Simulation summary

r2SCAN+rVV10 predicts that aluminum(111) on gallium arsenate (01-12) (remark: this method failed a lab check: work of separation) has an ideal work of separation (W_sep) of 1.31 J/m2. r2SCAN+rVV10 gives gallium antimonide (100) on tetragonal barium titanate (100) an ideal work of separation (W_sep) of 0.788 J/m2, a smallest cross-interface atomic separation of 1.98 Å and a dipole-induced potential shift at the interface of 0.479 eV.